Simulation summary

Task: estimate the r2SCAN+rVV10 result for Au1 Ba1 Bi2 Ir1 (P21/m, #11).
Answer: plasma energy 3.82 eV, vF,rms 5.61 ×10⁵ m/s, product of resistivity and mean free path 20.3 ×10⁻¹⁶ Ω m², minimum plasma frequency 2.64 eV, ωp,max 4.33 eV and ρλ along the most favorable axis 16.6 ×10⁻¹⁶ Ω m²

Q: What does r²SCAN give for Al2 Au2 Ca1 (I4/mmm, #139)?
A: The plasma energy is 6.12 eV, the vF,rms is 7.86 ×10⁵ m/s, the product of resistivity and mean free path is 10.9 ×10⁻¹⁶ Ω m², the minimum plasma frequency is 5.20 eV, the ωp,max is 6.53 eV and the ρλ along the most favorable axis is 9.58 ×10⁻¹⁶ Ω m².

Q: What does r²SCAN give for Al1 Au4 Ga3 La2 (P-4m2, #115)?
A: The plasma energy is 4.90 eV, the vF,rms is 6.06 ×10⁵ m/s, the product of resistivity and mean free path is 13.3 ×10⁻¹⁶ Ω m², the minimum plasma frequency is 4.05 eV, the ωp,max is 5.28 eV and the ρλ along the most favorable axis is 11.6 ×10⁻¹⁶ Ω m².

Task: estimate the r²SCAN result for Gd1 In1 Ni1 (P-62m, #189).
Answer: plasma energy 3.68 eV, vF,rms 4.40 ×10⁵ m/s, product of resistivity and mean free path 17.4 ×10⁻¹⁶ Ω m², minimum plasma frequency 3.10 eV, ωp,max 4.62 eV and ρλ along the most favorable axis 10.8 ×10⁻¹⁶ Ω m²

Q: What does r²SCAN give for V3Cr3Si2 (R32)?
A: The plasma energy is 2.99 eV, the vF,rms is 3.10 ×10⁵ m/s, the product of resistivity and mean free path is 17.3 ×10⁻¹⁶ Ω m², the minimum plasma frequency is 2.97 eV, the ωp,max is 3.02 eV and the ρλ along the most favorable axis is 17.0 ×10⁻¹⁶ Ω m².

Task: estimate the r²SCAN result for Cu1 Zn3 Zr1 (P21/m, #11).
Answer: plasma energy 3.61 eV, vF,rms 4.33 ×10⁵ m/s, product of resistivity and mean free path 17.5 ×10⁻¹⁶ Ω m², minimum plasma frequency 2.93 eV, ωp,max 4.57 eV and ρλ along the most favorable axis 11.2 ×10⁻¹⁶ Ω m²

Task: estimate the r²SCAN result for Hg1 Tb1 (Pm-3m, #221).
Answer: plasma energy 4.56 eV, vF,rms 5.11 ×10⁵ m/s and product of resistivity and mean free path 13.1 ×10⁻¹⁶ Ω m²

Q: What does r²SCAN give for Te1 Zr3 (P21/m, #11)?
A: The plasma energy is 2.49 eV, the vF,rms is 2.74 ×10⁵ m/s, the product of resistivity and mean free path is 23.6 ×10⁻¹⁶ Ω m², the minimum plasma frequency is 1.76 eV, the ωp,max is 2.87 eV and the ρλ along the most favorable axis is 18.0 ×10⁻¹⁶ Ω m².

Task: estimate the r²SCAN result for Li4 S8 U1 Y3 (R-3m, #166).
Answer: plasma energy 0.38 eV, vF,rms 1.71 ×10⁵ m/s, product of resistivity and mean free path 678 ×10⁻¹⁶ Ω m², minimum plasma frequency 0.28 eV, ωp,max 0.42 eV and ρλ along the most favorable axis 542 ×10⁻¹⁶ Ω m²

Q: What does r²SCAN give for Nb6 Ta1 W1 (Amm2, #38)?
A: The plasma energy is 7.24 eV, the vF,rms is 5.51 ×10⁵ m/s, the product of resistivity and mean free path is 5.57 ×10⁻¹⁶ Ω m², the minimum plasma frequency is 6.64 eV, the ωp,max is 8.18 eV and the ρλ along the most favorable axis is 4.42 ×10⁻¹⁶ Ω m².

Task: estimate the r²SCAN result for Ba1 Pt4 Zn9 (I4/mcm, #140).
Answer: plasma energy 4.10 eV, vF,rms 5.06 ×10⁵ m/s, product of resistivity and mean free path 16.1 ×10⁻¹⁶ Ω m², minimum plasma frequency 4.03 eV, ωp,max 4.24 eV and ρλ along the most favorable axis 14.3 ×10⁻¹⁶ Ω m²

Task: estimate the r²SCAN result for La3Zn4Sn4 (C2/m).
Answer: plasma energy 2.46 eV, vF,rms 4.28 ×10⁵ m/s, product of resistivity and mean free path 38.6 ×10⁻¹⁶ Ω m², minimum plasma frequency 2.30 eV, ωp,max 2.72 eV and ρλ along the most favorable axis 31.6 ×10⁻¹⁶ Ω m²

Q: What does r²SCAN give for Ag1 Cu1 Pd2 Sc4 (R-3m, #166)?
A: The plasma energy is 5.36 eV, the vF,rms is 5.36 ×10⁵ m/s, the product of resistivity and mean free path is 9.60 ×10⁻¹⁶ Ω m², the minimum plasma frequency is 5.33 eV, the ωp,max is 5.40 eV and the ρλ along the most favorable axis is 9.60 ×10⁻¹⁶ Ω m².

Q: What does r²SCAN give for ThCr2Si2-type PuCo2Si2?
A: The plasma energy is 0.75 eV, the vF,rms is 1.14 ×10⁵ m/s, the product of resistivity and mean free path is 115 ×10⁻¹⁶ Ω m², the minimum plasma frequency is 0.70 eV, the ωp,max is 0.84 eV and the ρλ along the most favorable axis is 110 ×10⁻¹⁶ Ω m².

Task: estimate the r²SCAN result for Os1 Pt3 Si4 Th2 (P-4m2, #115).
Answer: plasma energy 3.47 eV, vF,rms 5.29 ×10⁵ m/s, product of resistivity and mean free path 22.4 ×10⁻¹⁶ Ω m², minimum plasma frequency 2.31 eV, ωp,max 3.93 eV and ρλ along the most favorable axis 17.8 ×10⁻¹⁶ Ω m²

Q: What does r²SCAN give for Mg6 Ni6 Y1 (Immm, #71)?
A: The plasma energy is 3.66 eV, the vF,rms is 3.98 ×10⁵ m/s, the product of resistivity and mean free path is 15.9 ×10⁻¹⁶ Ω m², the minimum plasma frequency is 2.96 eV, the ωp,max is 4.71 eV and the ρλ along the most favorable axis is 10.4 ×10⁻¹⁶ Ω m².

Q: What does r2SCAN+rVV10 give for MnCr2Te6 (C2/m)?
A: The plasma energy is 3.53 eV, the vF,rms is 6.13 ×10⁵ m/s, the product of resistivity and mean free path is 25.2 ×10⁻¹⁶ Ω m², the minimum plasma frequency is 2.78 eV, the ωp,max is 4.17 eV and the ρλ along the most favorable axis is 18.0 ×10⁻¹⁶ Ω m².

Q: What does r²SCAN give for Er2AlSi2 (Immm)?
A: The plasma energy is 4.17 eV, the vF,rms is 5.34 ×10⁵ m/s, the product of resistivity and mean free path is 16.9 ×10⁻¹⁶ Ω m², the minimum plasma frequency is 3.23 eV, the ωp,max is 5.26 eV and the ρλ along the most favorable axis is 11.3 ×10⁻¹⁶ Ω m².

Q: What does r²SCAN give for Cu4 Ga7 La3 (C2/m, #12)?
A: The plasma energy is 2.99 eV, the vF,rms is 3.66 ×10⁵ m/s, the product of resistivity and mean free path is 22.3 ×10⁻¹⁶ Ω m², the minimum plasma frequency is 2.58 eV, the ωp,max is 3.55 eV and the ρλ along the most favorable axis is 16.2 ×10⁻¹⁶ Ω m².

Task: estimate the r²SCAN result for Ge1 Ru1 Ti1 (Ima2, #46).
Answer: plasma energy 1.69 eV, vF,rms 2.34 ×10⁵ m/s, product of resistivity and mean free path 43.3 ×10⁻¹⁶ Ω m², minimum plasma frequency 1.25 eV, ωp,max 2.33 eV and ρλ along the most favorable axis 24.7 ×10⁻¹⁶ Ω m²

Q: What does r²SCAN give for Cr1 Mn3 Pt12 (P4/mmm, #123)?
A: The plasma energy is 5.06 eV, the vF,rms is 4.09 ×10⁵ m/s, the product of resistivity and mean free path is 8.92 ×10⁻¹⁶ Ω m², the minimum plasma frequency is 4.92 eV, the ωp,max is 5.14 eV and the ρλ along the most favorable axis is 8.56 ×10⁻¹⁶ Ω m².

Q: What does r²SCAN give for As1 Ni1 V1 (Pnma, #62)?
A: The plasma energy is 0.89 eV, the vF,rms is 0.96 ×10⁵ m/s, the product of resistivity and mean free path is 68.1 ×10⁻¹⁶ Ω m², the minimum plasma frequency is 0.56 eV, the ωp,max is 1.11 eV and the ρλ along the most favorable axis is 45.7 ×10⁻¹⁶ Ω m².

Q: What does r²SCAN give for Ga5 Ru2 Sr1 (Immm, #71)?
A: The plasma energy is 3.88 eV, the vF,rms is 4.59 ×10⁵ m/s, the product of resistivity and mean free path is 16.6 ×10⁻¹⁶ Ω m², the minimum plasma frequency is 3.02 eV, the ωp,max is 4.82 eV and the ρλ along the most favorable axis is 10.9 ×10⁻¹⁶ Ω m².

Q: What does r²SCAN give for Mn2 N2 P1 Sr1 (P21, #4)?
A: The plasma energy is 1.39 eV, the vF,rms is 2.68 ×10⁵ m/s, the product of resistivity and mean free path is 73.9 ×10⁻¹⁶ Ω m², the minimum plasma frequency is 0.45 eV, the ωp,max is 2.27 eV and the ρλ along the most favorable axis is 29.8 ×10⁻¹⁶ Ω m².

Q: What does r²SCAN give for Ba1 Ca1 In2 Pd4 (P-6m2, #187)?
A: The plasma energy is 5.04 eV, the vF,rms is 7.47 ×10⁵ m/s, the product of resistivity and mean free path is 15.1 ×10⁻¹⁶ Ω m², the minimum plasma frequency is 3.23 eV, the ωp,max is 5.74 eV and the ρλ along the most favorable axis is 11.8 ×10⁻¹⁶ Ω m².

Task: estimate the r²SCAN result for C1 Ge2 Sc2 Y2 (I4/mmm, #139).
Answer: plasma energy 1.13 eV, vF,rms 4.54 ×10⁵ m/s, product of resistivity and mean free path 190 ×10⁻¹⁶ Ω m², minimum plasma frequency 0.90 eV, ωp,max 1.50 eV and ρλ along the most favorable axis 122 ×10⁻¹⁶ Ω m²

Task: estimate the r²SCAN result for Pd6ZnIn3 (P21/m).
Answer: plasma energy 5.20 eV, vF,rms 7.15 ×10⁵ m/s, product of resistivity and mean free path 14.0 ×10⁻¹⁶ Ω m², minimum plasma frequency 4.34 eV, ωp,max 6.17 eV and ρλ along the most favorable axis 10.1 ×10⁻¹⁶ Ω m²

Q: What does r2SCAN+rVV10 give for Ba5 Hg2 O2 Sb4 (C2/m, #12)?
A: The plasma energy is 0.60 eV, the vF,rms is 2.38 ×10⁵ m/s, the product of resistivity and mean free path is 353 ×10⁻¹⁶ Ω m², the minimum plasma frequency is 0.31 eV, the ωp,max is 0.94 eV and the ρλ along the most favorable axis is 156 ×10⁻¹⁶ Ω m².

Task: estimate the r²SCAN result for BaIr4Ge6 (I-42m).
Answer: plasma energy 2.83 eV, vF,rms 5.49 ×10⁵ m/s, product of resistivity and mean free path 36.4 ×10⁻¹⁶ Ω m², minimum plasma frequency 0.98 eV, ωp,max 3.39 eV and ρλ along the most favorable axis 25.6 ×10⁻¹⁶ Ω m²

Task: estimate the r²SCAN result for C1 Cr2 Si1 Y1 (Cmcm, #63).
Answer: plasma energy 2.08 eV, vF,rms 2.47 ×10⁵ m/s, product of resistivity and mean free path 29.8 ×10⁻¹⁶ Ω m², minimum plasma frequency 2.01 eV, ωp,max 2.13 eV and ρλ along the most favorable axis 27.3 ×10⁻¹⁶ Ω m²

Q: What does r²SCAN give for Ti4 V9 (R-3m, #166)?
A: The plasma energy is 2.28 eV, the vF,rms is 1.35 ×10⁵ m/s, the product of resistivity and mean free path is 14.4 ×10⁻¹⁶ Ω m², the minimum plasma frequency is 1.64 eV, the ωp,max is 2.53 eV and the ρλ along the most favorable axis is 12.2 ×10⁻¹⁶ Ω m².

Q: What does r²SCAN give for La3ZnIn3 (C2/m)?
A: The plasma energy is 1.64 eV, the vF,rms is 2.38 ×10⁵ m/s, the product of resistivity and mean free path is 47.3 ×10⁻¹⁶ Ω m², the minimum plasma frequency is 1.49 eV, the ωp,max is 1.72 eV and the ρλ along the most favorable axis is 40.2 ×10⁻¹⁶ Ω m².